First-principles data

GGA-PBEsol gives indium gallium nitride (InGaN2) (I-42d) an elastic stiffness c33 of 206.4 GPa, an elastic stiffness c44 of 112.0 GPa, a VRH Poisson's ratio of 0.295, a Vickers hardness (empirical model) of 11.39 GPa, a longitudinal sound velocity vl (polycrystalline) of 6.249 km s⁻¹ and a transverse wave speed cT in a polycrystalline solid of 3.369 km s⁻¹. GGA-PBEsol predicts that potassium lanthanum oxide (KLaO2) (R-3m) has an elastic stiffness c33 of 94.84 GPa, an elastic stiffness c44 of 25.04 GPa, a VRH Poisson's ratio of 0.273, a longitudinal sound velocity vl (polycrystalline) of 5.055 km s⁻¹, a transverse wave speed cT in a polycrystalline solid of 2.825 km s⁻¹ and a Debye temperature from elastic constants of 355.9 K.